Crystal; Symmetry; System; Method; Remark; Result; measured
GeSi7; P-43m, no. 215; -; hybrid DFT (HSE06); -; calculated band gap Eg 1.13 eV; -
HfGeSi4N8; Pm, no. 6; [010] axis strained uniaxially by +1.5%; DFT (PBEsol); -; "energy difference ΔE with respect to the unstrained lattice 3.022 meV atom⁻¹; axial stress under uniaxial loading (tensile positive) 5.566 GPa"; -
CdHgZn2S4; P3m1; +1% biaxial strain in the (10-10) plane; DFT (PBEsol); -; "unit-cell edge length c 13.22 angstrom; theoretical density 5.350 g/cm^3; mean nearest-neighbour distance 2.381 angstrom; shortest bond length from Cd to its first coordination sphere 2.492 angstrom; longest Cd bond length in the first coordination shell 2.520 angstrom; out-of-plane strain normal to (10-10) -1.034 %"; -
Hf2Ti2AlN3; P-3m1; at 16 GPa; LDA (VWN); -; N(E) within ~0.4 eV of EF 0.263 states/eV per atom; -
K2NaCl3; I4/mmm; -; DFT (r2SCAN); -; reciprocal of the direction-averaged inverse hole effective mass 2.003 m₀; -
gamma''-FeN; -; (001) plane strained biaxially by +1.2%; DFT (r2SCAN); -; "N(E) within ~0.2 eV of EF 0.557 states/eV per atom; ⟨vF⟩ 4.017 10⁵ m/s; energy difference ΔE with respect to the unstrained lattice 2.574 meV atom⁻¹; average in-plane stress (σxx + σyy)/2 (tensile > 0) 3.613 GPa"; -
Cd3S2Se; P3m1, no. 156; (0001) plane strained biaxially by -3%; DFT (PBE); without LO-TO splitting; ω_max(Γ) 289 cm⁻¹; -
ZnTe; F-43m; +3.6% biaxial strain in the (001) plane; DFT (LDA); -; conduction-band effective mass 0.08 m₀; unstrained ZnTe (cubic (Td), F-43m): electron mass 0.12 m_e (single crystal)